Simulation summary

formula  symmetry  case  functional  remark  result
ordered ZnS0.75Se0.25  Amm2  neutral zinc monovacancy (next to 2 S and 2 Se), supercell size: 48 atoms  PBEsol  -  calculated largest gap near EF 1.622 eV; calculated HOMO-LUMO gap 0.000 eV
ordered WS0.5Se1.5  Pmn21  2D sheet, 1 layer thick  LDA  -  calculated VBM–CBM gap 1.6 eV
Co2MoB4  Immm  (0 0 1) slab, 18.5 Å thick layer  LDA  -  N(E) within ~0.2 eV of EF 0.346 states/eV per atom
Mo5Nb  P2/m  (1 0 0) slab, 11.0 Å thick layer  PBE  -  N(E) within ~0.2 eV of EF 0.873 states/eV per atom
GaAlCo6Fe4  I4/mmm  -  PET-OMat-S (machine-learned potential)  -  K0 173 GPa
Na3TaNb2O9  P-3m1  -  PBE  doubtful: the cell and its end members may not have kept one structure  NaTaO3–NaNbO3 mixing energy (Pm-3m endmembers as reference) 0.325 meV/atom
3R-InAgO2  -  -  MACE-MPA-0 (machine-learned potential)  -  formation energy per atom -1.2 eV per atom
PbTaS2  P63/mmc  neutral tantalum-on-lead antisite defect, supercell size: 32 atoms  LAK  -  N(E) within ~0.4 eV of EF 0.417 states/eV per atom
ZrN  P-3m1  C substituting for N, 1 in 18  SCAN  doubtful: it includes the strain energy of another functional's geometry  ΔE_sub 1.8 eV
tetragonal WSi2  -  substitutional tin impurity at the silicon site, doped with 5.56% tin and biaxially strained by +2% in the (001) plane  PBEsol  -  a 3.266 Å; unit cell dimension c 7.860 Å; doped-site bond distance d_avg, averaged over the 10 nearest neighbours 2.711 Å; volumetric strain based on volume per atom 1.158 %
MoGeSi  I4mm  (1 0 0) slab, 11.5 Å thick layer  PBEsol  -  vacuum work function 4.8 eV
AgLaO2  R-3m  (11-20) slab, 5.7 Å thick layer  PBE+D3(BJ)  doubtful: it includes the strain energy of another functional's geometry  E_surf 0.9 J/m^2
PtHfGe2  Pmn21  (1 0 0) slab, 3.8 Å thick layer  PBE  -  conduction band minimum below the vacuum level 4.0 eV
beta-Si3N4  P63/m  substitutional sulfur impurity at the nitrogen site (site 2 of 2), substitution level 1/16  PBEsol  -  ΔE_sub 5.0 eV
Hg2MgTe3  I-4m2  -  HSE06@PBE  -  calculated VBM–CBM gap 0.8 eV
Pd  Fm-3m  -  LDA (VWN)  doubtful: the average over energy may be far from the value at the Fermi level itself, and can even change the other way  N(E) within ~0.2 eV of EF 2.141 states/eV per atom